Computed values

When a Zn atom (bonded to 4 O; 3.68 Å from the defect) at interstitial H (charge -1; as a hydroxyl; nearest metals Zn at 2.5 Å, Zn at 2.6 Å, In at 2.6 Å, In at 2.8 Å and Ga at 2.8 Å) in amorphous In-Ga-Zn oxide (In:Ga:Zn = 2:1:1) is calculated with r²SCAN (remark: not checked against measurements; a learned potential made the glass; metals trap two of the electrons, and in HSE06 such forms are almost never as stable as charge +1; includes a lasting rearrangement of the glass; without the cell's charged background, about 0.2 eV higher per unit of positive charge; with the core hole its sign may differ), the initial-state Zn 1s binding energy relative to the average for zinc in the defect-free film is 0.08 eV and the initial-state zinc 1s core-electron binding energy minus that of the same atom without the defect is 0.10 eV.